Simulation summary

With r²SCAN, we obtain for the (01-15) face of Ti-Ta-Co compound Ti3TaCo8 (#160) a surface energy γ of 2.63 J m⁻².
Calculations on the (010) face of potassium chromium tin sulfide (KCrSnS4) (#6) with r²SCAN yield a surface energy γ of 0.63 J m⁻².
Calculations on the (112) surface of Fe3Co4Ge (P4/mmm) with r²SCAN yield a surface energy γ of 2.34 J m⁻².
With r²SCAN, we obtain for the TbHTe(11-20) surface (#187) a surface energy γ of 0.86 J m⁻².
With r²SCAN, we obtain for the (10-1) face of barium copper thorium sulfide (Ba2Cu2ThS5) (#12) a surface energy γ of 0.40 J m⁻².
Calculations on the (21-30) face of potassium cobalt sulfide (K6CoS4) (#186) with r²SCAN yield a surface energy γ of 0.32 J m⁻².
Calculations on the (010) face of hafnium selenide (HfSe5) (#63) with r²SCAN yield a surface energy γ of 0.04 J m⁻².
With r²SCAN, we obtain for the (110) face of Sc-Os-Zn compound Sc5OsZn4 (#123) a surface energy γ of 1.60 J m⁻².
Calculations on the (11-22) surface of Hf5Si3N (P63/mcm) with r²SCAN yield a surface energy γ of 2.02 J m⁻².
With r²SCAN, we obtain for the (10-10) face of Th-Ni-Al compound ThNiAl (#189) (without spin polarization) a surface energy γ of 1.59 J m⁻².
With r²SCAN, we obtain for the Cu2InAlSe3S(100) surface (#1) a surface energy γ of 0.44 J m⁻².
Calculations on the (331) face of Li-Pt compound LiPt7 (#225) with r²SCAN yield a surface energy γ of 1.95 J m⁻².